Ag2HgGeTe2Se2 in C2, holes by r2SCAN with spin–orbit coupling (remark: The undoped crystal's own electrons and holes change the coefficient by 10 μV/K or more up to 10¹⁸ per cm³ at 300 K, up to 10¹⁹ at 600 K and up to 10²⁰ at 900 K, and the second set's often at heavier doping and lower temperature too. Those values, of which some even have their sign reversed, hang on the gap, and on giving electrons and holes the same relaxation time. r2SCAN usually makes a gap too narrow. HSE06 gives these bands a gap of 0.46 eV) => thermoelectric power (TEP) at 600 K with doping of 1e+18 per cubic centimetre -83 μV/K, thermoelectric power (TEP) at 600 K with doping of 1e+19 per cubic centimetre 220 μV/K, thermoelectric power (TEP) at 600 K with doping of 1e+20 per cubic centimetre 216 μV/K, thermoelectric power (TEP) at 600 K with doping of 1e+21 per cubic centimetre 104 μV/K
ordered Ba0.5Ca0.5As in P-6m2, T = 600 K by r2SCAN+rVV10 => κ_L along a 2.1 W/m-K, κ_lat (b axis) 2.1 W/m-K, κ_L along c 2.1 W/m-K